DFT results

rhombohedral Sb (-1% (0001) biaxial strain) was studied in SevenNet-0 (machine-learned potential), where its E_strained − E_unstrained equals 1.187 meV/atom and its average in-plane stress (tensile positive) equals -0.611 GPa.
wurtzite InN (space group P63mc) (-4.5% biaxial strain in the (10-10) plane) was studied in AM05, where its E_strained − E_unstrained equals 39.83 meV/atom and its average in-plane stress (tensile positive) equals -9.136 GPa.